Within r2SCAN, CaPd2Zn2 (No. 139) is found to have a plasma frequency ωp of 4.64 eV, a root mean square (RMS) electron velocity on the Fermi surface of 6.55 ×10⁵ m/s, a λ × ρ0 of 16.7 ×10⁻¹⁶ Ω m², an ωp,min of 3.63 eV, a largest principal plasma frequency of 5.07 eV and a ρλ product along the best axis of 15.1 ×10⁻¹⁶ Ω m². Ti5In (No. 189) was studied in r2SCAN, where its plasma frequency ωp equals 2.54 eV, its root mean square (RMS) electron velocity on the Fermi surface equals 2.44 ×10⁵ m/s, its λ × ρ0 equals 19.3 ×10⁻¹⁶ Ω m², its ωp,min equals 2.33 eV, its largest principal plasma frequency equals 2.92 eV and its ρλ product along the best axis equals 15.9 ×10⁻¹⁶ Ω m². Rb3NaCd2F9 (P-3m1) was studied in r2SCAN, where its plasma frequency ωp equals 0.78 eV, its root mean square (RMS) electron velocity on the Fermi surface equals 1.43 ×10⁵ m/s, its λ × ρ0 equals 123 ×10⁻¹⁶ Ω m², its ωp,min equals 0.46 eV, its largest principal plasma frequency equals 0.89 eV and its ρλ product along the best axis equals 95.4 ×10⁻¹⁶ Ω m². La2NiIn10 (No. 139) was studied in r2SCAN, where its plasma frequency ωp equals 3.51 eV, its root mean square (RMS) electron velocity on the Fermi surface equals 6.97 ×10⁵ m/s, its λ × ρ0 equals 31.5 ×10⁻¹⁶ Ω m², its ωp,min equals 1.65 eV, its largest principal plasma frequency equals 4.13 eV and its ρλ product along the best axis equals 23.4 ×10⁻¹⁶ Ω m². BaCu2As2 (No. 123) was studied in r2SCAN, where its plasma frequency ωp equals 4.54 eV, its root mean square (RMS) electron velocity on the Fermi surface equals 6.52 ×10⁵ m/s, its λ × ρ0 equals 16.8 ×10⁻¹⁶ Ω m², its ωp,min equals 4.10 eV, its largest principal plasma frequency equals 4.74 eV and its ρλ product along the best axis equals 15.4 ×10⁻¹⁶ Ω m². Y5Ni2Sb (No. 140) was studied in r2SCAN, where its plasma frequency ωp equals 1.94 eV, its root mean square (RMS) electron velocity on the Fermi surface equals 2.11 ×10⁵ m/s, its λ × ρ0 equals 30.3 ×10⁻¹⁶ Ω m², its ωp,min equals 1.90 eV, its largest principal plasma frequency equals 2.02 eV and its ρλ product along the best axis equals 30.3 ×10⁻¹⁶ Ω m². Within r2SCAN, Ti3Ni (Pm-3n) is found to have a plasma frequency ωp of 2.52 eV, a root mean square (RMS) electron velocity on the Fermi surface of 2.02 ×10⁵ m/s and a λ × ρ0 of 17.5 ×10⁻¹⁶ Ω m². Ag2CuTe2S6 (No. 12) was studied in r2SCAN, where its plasma frequency ωp equals 1.35 eV, its root mean square (RMS) electron velocity on the Fermi surface equals 2.28 ×10⁵ m/s, its λ × ρ0 equals 65.7 ×10⁻¹⁶ Ω m², its ωp,min equals 1.15 eV, its largest principal plasma frequency equals 1.53 eV and its ρλ product along the best axis equals 52.0 ×10⁻¹⁶ Ω m². Within r2SCAN, Y2Co5Si4 (Fmmm) is found to have a plasma frequency ωp of 2.54 eV, a root mean square (RMS) electron velocity on the Fermi surface of 2.57 ×10⁵ m/s, a λ × ρ0 of 21.2 ×10⁻¹⁶ Ω m², an ωp,min of 2.18 eV, a largest principal plasma frequency of 2.89 eV and a ρλ product along the best axis of 18.0 ×10⁻¹⁶ Ω m². ZrTiMoCu (No. 216) was studied in r2SCAN, where its plasma frequency ωp equals 4.51 eV, its root mean square (RMS) electron velocity on the Fermi surface equals 4.19 ×10⁵ m/s and its λ × ρ0 equals 10.3 ×10⁻¹⁶ Ω m². Within r2SCAN, CrCo2Pt3 (No. 65) is found to have a plasma frequency ωp of 3.41 eV, a root mean square (RMS) electron velocity on the Fermi surface of 3.41 ×10⁵ m/s, a λ × ρ0 of 16.0 ×10⁻¹⁶ Ω m², an ωp,min of 2.73 eV, a largest principal plasma frequency of 3.99 eV and a ρλ product along the best axis of 11.7 ×10⁻¹⁶ Ω m². Rh2VIn (I4/mmm) was studied in r2SCAN, where its plasma frequency ωp equals 3.70 eV, its root mean square (RMS) electron velocity on the Fermi surface equals 3.82 ×10⁵ m/s, its λ × ρ0 equals 14.6 ×10⁻¹⁶ Ω m², its ωp,min equals 2.63 eV, its largest principal plasma frequency equals 5.21 eV and its ρλ product along the best axis equals 8.05 ×10⁻¹⁶ Ω m². Within r2SCAN, Pd2PtAu (No. 166) is found to have a plasma frequency ωp of 5.95 eV, a root mean square (RMS) electron velocity on the Fermi surface of 4.27 ×10⁵ m/s, a λ × ρ0 of 7.54 ×10⁻¹⁶ Ω m², an ωp,min of 4.92 eV, a largest principal plasma frequency of 6.40 eV and a ρλ product along the best axis of 6.50 ×10⁻¹⁶ Ω m². Within r2SCAN, Rh2SiSb (No. 26) is found to have a plasma frequency ωp of 3.70 eV, a root mean square (RMS) electron velocity on the Fermi surface of 7.57 ×10⁵ m/s, a λ × ρ0 of 28.5 ×10⁻¹⁶ Ω m², an ωp,min of 2.70 eV, a largest principal plasma frequency of 5.14 eV and a ρλ product along the best axis of 14.9 ×10⁻¹⁶ Ω m². Sr2Mg3In4Al (P-4m2) was studied in r2SCAN, where its plasma frequency ωp equals 4.41 eV, its root mean square (RMS) electron velocity on the Fermi surface equals 7.56 ×10⁵ m/s, its λ × ρ0 equals 21.1 ×10⁻¹⁶ Ω m², its ωp,min equals 2.27 eV, its largest principal plasma frequency equals 5.15 eV and its ρλ product along the best axis equals 16.3 ×10⁻¹⁶ Ω m². Ca4LaIn5 (No. 123) was studied in r2SCAN, where its plasma frequency ωp equals 4.73 eV, its root mean square (RMS) electron velocity on the Fermi surface equals 7.33 ×10⁵ m/s, its λ × ρ0 equals 16.9 ×10⁻¹⁶ Ω m², its ωp,min equals 4.19 eV, its largest principal plasma frequency equals 4.98 eV and its ρλ product along the best axis equals 15.9 ×10⁻¹⁶ Ω m². NbV2Rh (Ama2) was studied in r2SCAN, where its plasma frequency ωp equals 3.63 eV, its root mean square (RMS) electron velocity on the Fermi surface equals 3.72 ×10⁵ m/s, its λ × ρ0 equals 14.5 ×10⁻¹⁶ Ω m², its ωp,min equals 3.54 eV, its largest principal plasma frequency equals 3.68 eV and its ρλ product along the best axis equals 14.2 ×10⁻¹⁶ Ω m². Within r2SCAN, Y3NiPd (No. 12) is found to have a plasma frequency ωp of 2.41 eV, a root mean square (RMS) electron velocity on the Fermi surface of 2.62 ×10⁵ m/s, a λ × ρ0 of 23.7 ×10⁻¹⁶ Ω m², an ωp,min of 1.91 eV, a largest principal plasma frequency of 2.71 eV and a ρλ product along the best axis of 18.6 ×10⁻¹⁶ Ω m². SrCaPd10 (No. 47) was studied in r2SCAN, where its plasma frequency ωp equals 4.56 eV, its root mean square (RMS) electron velocity on the Fermi surface equals 4.08 ×10⁵ m/s, its λ × ρ0 equals 10.5 ×10⁻¹⁶ Ω m², its ωp,min equals 4.12 eV, its largest principal plasma frequency equals 5.24 eV and its ρλ product along the best axis equals 7.27 ×10⁻¹⁶ Ω m². When Ta (Im-3m) is measured, the plasma energy is 6.2 eV. Within r2SCAN, A15 Ta is found to have a plasma frequency ωp of 2.48 eV, a root mean square (RMS) electron velocity on the Fermi surface of 3.08 ×10⁵ m/s and a λ × ρ0 of 26.3 ×10⁻¹⁶ Ω m². Within r2SCAN, Nb2Ru3In (No. 123) is found to have a plasma frequency ωp of 3.17 eV, a root mean square (RMS) electron velocity on the Fermi surface of 3.11 ×10⁵ m/s, a λ × ρ0 of 17.0 ×10⁻¹⁶ Ω m², an ωp,min of 0.65 eV, a largest principal plasma frequency of 3.86 eV and a ρλ product along the best axis of 11.6 ×10⁻¹⁶ Ω m². BaMg2Sn2 (P4/nmm) was studied in r2SCAN, where its plasma frequency ωp equals 4.28 eV, its root mean square (RMS) electron velocity on the Fermi surface equals 10.2 ×10⁵ m/s, its λ × ρ0 equals 31.3 ×10⁻¹⁶ Ω m², its ωp,min equals 0.52 eV, its largest principal plasma frequency equals 5.23 eV and its ρλ product along the best axis equals 21.1 ×10⁻¹⁶ Ω m². Within r2SCAN, Ir2Pt (No. 71) is found to have a plasma frequency ωp of 7.93 eV, a root mean square (RMS) electron velocity on the Fermi surface of 5.50 ×10⁵ m/s, a λ × ρ0 of 4.62 ×10⁻¹⁶ Ω m², an ωp,min of 7.54 eV, a largest principal plasma frequency of 8.25 eV and a ρλ product along the best axis of 4.35 ×10⁻¹⁶ Ω m². SrAlP (Pnma) was studied in r2SCAN, where its plasma frequency ωp equals 0.87 eV, its root mean square (RMS) electron velocity on the Fermi surface equals 3.99 ×10⁵ m/s, its λ × ρ0 equals 276 ×10⁻¹⁶ Ω m², its ωp,min equals 0.69 eV, its largest principal plasma frequency equals 1.13 eV and its ρλ product along the best axis equals 169 ×10⁻¹⁶ Ω m².